GaInS₂ (space group No. 156), on the lattice of InGaSe2 / r²SCAN+D3(BJ) / hole mass (harmonic mean over directions): 0.641 m_e / shear modulus (Hill average): 10.88 GPa / Young's modulus (Hill average): 24.33 GPa / elastic constant C11: 68.02 GPa / elastic constant C12: 13.56 GPa
CaAt₂ (space group No. 164) / r²SCAN+D3(BJ) / hole mass (harmonic mean over directions): 0.558 m_e
Se2S (space group P21), -3.6% biaxial strain in the (001) plane, other dimensions held / GLLB-SC / hole mass (harmonic mean over directions): 1.252 m_e
Pb₂OSe (space group No. 129) / r²SCAN / hole mass (harmonic mean over directions): 0.789 m_e